First-principles data

1. Rh8TeZn6 (space group P4/mmm): r2SCAN shear modulus μ 77 GPa, E 204 GPa